ZrTi$_3$Si$_4$ (#6)
functional: PET-OMat-S (machine-learned potential)
VRH shear modulus G: 89.36 GPa
Young's modulus E in the Hill approximation: 221.6 GPa

PbCdSSe (#156)
functional: PBE
lattice constant a: 4.096 Å
c lattice constant: 7.011 Å
density: 7.021 g/cm³
mean distance to the closest neighbouring atom: 2.865 Å

SiSn (#225), +0.75% biaxial strain in the (001) plane
functional: PBE
calculated electronic band gap: 0.00 eV

LaTiNO$_2$ (#51), on the lattice of LaZrNO2
functional: r2SCAN
remark: doubtful
direction-averaged hole mass m$_h$ (harmonic mean): 0.472 m0

CdGeBr$_6$ (#146), on the lattice of CdSnBr6
functional: PBE+D3(BJ)
wavenumber of the lowest-lying optical phonon at the Brillouin zone centre (negative if imaginary): 40.31 cm⁻¹
orientationally averaged electronic relative permittivity ε$_r$,∞: 4.367
orientationally averaged refractive index in the long-wavelength limit: 2.090

B$_3$N$_2$Sb (#44), on the lattice of B3N2As
functional: PBE
calculated electronic band gap: 0.00 eV

BiTe (P-3m1), -0.8% biaxial strain in the (0001) plane
functional: PBE+D3(BJ)
strain along the (0001) plane normal: 0.867 %

PbCaHf$_2$O$_6$ (#123)
functional: LDA
remark: doubtful
direction-averaged hole mass m$_h$ (harmonic mean): 1.861 m0

InGaBAs$_3$ (#156)
functional: PBE
second-order elastic constant C$_{33}$: 158.3 GPa
second-order elastic constant C$_{44}$: 34.67 GPa

MgLi2 (Fd-3m)
functional: PBE
N(E) within ~0.2 eV of E$_F$: 0.520 states/eV per atom

Al$_2$CS (#160), -2% biaxial strain in the (0001) plane
functional: HSE06@PBE
calculated electronic band gap: 1.65 eV

CaZrC$_4$ (#2), +3.6% biaxial strain in the (001) plane, other dimensions held
functional: PBEsol
mean distance to the closest neighbouring atom: 1.691 Å
shortest Zr–neighbor distance in the first coordination shell: 2.314 Å
distance from zirconium to the furthest atom in its first coordination sphere: 2.608 Å

lanthanum lutetium oxide (LaLuO$_3$) (#12), -1% uniaxial strain along [100]
functional: r2SCAN
mean atomic volume: 14.7 Å3/atom

Zn$_2$Bi (#191)
functional: PBEsol
calculated electronic band gap: 0.00 eV

Ni$_2$Zn$_3$Si (#227), at 6 GPa
functional: PBE
lattice constant a: 10.59 Å
density: 7.645 g/cm³
mean distance to the closest neighbouring atom: 2.386 Å
shortest Zn–neighbor distance in the first coordination shell: 2.461 Å
distance from zinc to the furthest atom in its first coordination sphere: 2.814 Å
relative volume change: -4.024 %
experiment: Ni2Zn3Si (eta (unfilled Ti2Ni type), Fd-3m) at ambient pressure: a = 10.718 Å

TiV$_2$ (#227), +1.5% uniaxial strain along [111]
functional: WC
N(E) within ~0.2 eV of E$_F$: 2.667 states/eV per atom